First-principles data

cubic Zr₈CN (space group Fm3̄m, #225); r2SCAN (remark: without LO-TO splitting); highest phonon wavenumber at q = 0 (without LO–TO splitting): 510 1/cm
galena (PbS), under biaxial strain of -1% in the (111) plane; r2SCAN; lowest zone-center optical phonon frequency (negative if imaginary): 35.51 1/cm
monoclinic Ni₈PdCo₃ (space group C2/m, #12); EAM (force field); bulk elastic modulus: 177 GPa
Mg5CdHfO8 (space group Immm); MACE-MPA-0 (machine-learned potential); formation energy: -2.65 eV per atom
orthorhombic HfSi₂C₃ (space group Pmm2, #25); MS-B86bl; formation energy: -0.06 eV per atom
CaIrSn (space group P4/nmm), at 4.5 GPa; HSE06; lowest zone-center optical phonon frequency (negative if imaginary): 97.37 1/cm
HfZrPtSe6 (space group P3m1), +1% biaxial strain in the (0001) plane; optPBE-vdW; strain energy E_s: 2.050 meV per atom; average in-plane stress (tensile positive): 1.310 GPa
trigonal Ti₂Si₃C₅ (space group P3m1, #156); PBEsol; volume per atom: 11.3 Å³/atom
hexagonal Co2Ge (space group P63/mmc); WC; average DOS within approximately ±0.2 eV of the Fermi level: 1.010 states/eV per atom
monoclinic ZnPb₂Se₃ (space group Cc, #9); PBEsol; formation energy: -0.43 eV per atom
trigonal Ag₂RbFrTe₂ (space group P3̄m1, #164); PBEsol; elastic-constant Debye temperature T_D: 158.5 K
triclinic CdZnMgSe₂Te (space group P1, #1); PET-OMAD-S (machine-learned potential); bulk elastic modulus: 47 GPa
rhombohedral AuSiAs (space group R3m, #160), -1.5% [112̄0] uniaxial strain; r2SCAN; ⟨ε_⊥⟩: 0.210 %
orthorhombic SnGeAs₂Se₂ (space group Pnna, #52); LDA; mixing enthalpy with respect to Pnna GeAsSe and Pnna SnAsSe: 7.404 meV per atom
trigonal SnNa₂F₆ (space group P3̄1m, #162); r2SCAN; mean high-frequency relative permittivity: 1.957; directionally averaged long-wavelength refractive index: 1.399; linear birefringence (e-ray index minus o-ray index): 0.002
trigonal B₆P₂AsSb₃ (space group P3m1, #156), under biaxial strain of -2.4% in the (101̄0) plane; r2SCAN; lattice constant c: 16.91 Å; mass per unit volume: 5.388 g/cc; average nearest-neighbor distance: 2.049 Å; shortest B nearest-neighbour distance: 1.923 Å; longest B–neighbour distance in the first coordination sphere: 2.246 Å; lattice strain perpendicular to the (101̄0) planes: 0.747 %
rhombohedral In₂CaP₂ (space group R3̄m, #166), keeping the BaIn₂P₂ lattice; HSE06; calculated direct gap E_g,dir: 0.525 eV
rhombohedral LaKSeTe (space group R3m, #160); r2SCAN; calculated electronic band gap: 2.12 eV
tetragonal ordered AlP₀.₅Sb₀.₅ (space group P4̄m2, #115); r2SCAN; a-axis length: 4.111 Å; lattice constant c: 5.838 Å; mass per unit volume: 3.478 g/cc; average nearest-neighbor distance: 2.477 Å; shortest P nearest-neighbour distance: 2.429 Å; longest P–neighbour distance in the first coordination sphere: 2.429 Å
orthorhombic FeLiBr₄ (space group Cmmm, #65); LDA; net spin moment: 0.00 Bohr magnetons per atom
rhombohedral Mn₂LiIO₆ (space group R3, #146); PBEsol; formation energy: -1.29 eV per atom
cubic BiLiRb₂Cl₆ (space group Fm3̄m, #225); GW (G0W0@r2SCAN); calculated electronic band gap: 5.80 eV
tetragonal AgLaMg₂F₈ (space group I4/mmm, #139); AM05; calculated electronic band gap: 2.93 eV
trigonal AlInAg₂O₄ (space group P3̄m1, #164); r2SCANh; calculated direct gap E_g,dir: 2.820 eV